Calculated properties

When a W atom (in F5W; bonded to 5 F, and to 2 O of the surface) of the adsorbed product of the step WF6 → WF5* + F* on Mo(110)-(2×1)-O (θ = 1/2, 3-fold hollow sites) (at a coverage of 0.89/nm²) is calculated with r2SCAN+rVV10 (remark: the product may have lower forms), the shortest W–F bond is 1.85 Å, the largest bond length d(W–F) is 2.16 Å, the shortest W–O bond length to the surface is 2.02 Å, the length of the longest bond from tungsten to surface oxygen is 2.05 Å and the z coordinate relative to the highest non-hydrogen atom of the slab without adsorbate is 1.4 Å.
We ran r2SCAN+rVV10 on a W atom (bonded to 6 F, and to O of the surface) of intact adsorbed WF6 on bare amorphous InGaZnO4 (coverage 0.86 per nm²) (remark: one small patch, and a learned potential made the glass; partly dissociated, with a bond stretched by over 18%; a bond of the surface opens) and found that its shortest W–F bond is 1.83 Å, its largest bond length d(W–F) is 2.24 Å, its adsorbate–substrate bond distance d(W–O) is 1.79 Å and its z coordinate relative to the highest non-hydrogen atom of the slab without adsorbate is 1.1 Å.
We ran r2SCAN+rVV10 on a W atom (in F4W; bonded to 4 F, and to Ir of the surface) of the adsorbed product of the step WF5* → WF4* + F* (earlier: WF6 dissociates at its bond to F) on adsorbate-free Ir(111) (at a coverage of 0.98/nm²) (remark: the product may have lower forms) and found that its shortest W–F bond is 1.84 Å, its largest bond length d(W–F) is 1.86 Å, its adsorbate–substrate bond distance d(W–Ir) is 2.32 Å and its z coordinate relative to the highest non-hydrogen atom of the slab without adsorbate is 2.6 Å.
When a W atom (in F5W; bonded to 5 F, and to Si of the surface) of reacted WF6 (split into F5W (on Si) and F (on Si)) on pristine NiSi(010) in the Pnma setting with b as the smallest lattice parameter (at a coverage of 0.89/nm²) is calculated with r2SCAN+rVV10 (remark: the thin slab distorts; the surface is metastable, as it has a lower form; other products may be lower), the shortest W–F bond is 1.85 Å, the largest bond length d(W–F) is 2.18 Å, the adsorbate–substrate bond distance d(W–Si) is 2.52 Å and the z coordinate relative to the highest non-hydrogen atom of the slab without adsorbate is 2.0 Å.